compound; space group; theory; ΔHf [eV per atom]
ZnAl2Si2; Cmcm, #63; r2SCAN meta-GGA; 0.1
full-Heusler Co2VSi; -; r2SCAN meta-GGA; -0.5
FeNi2Au; I4/mmm, #139; r2SCAN meta-GGA; -0.1
Cs6MgGe8; Fmm2, #42; HSE06 hybrid DFT; -0.2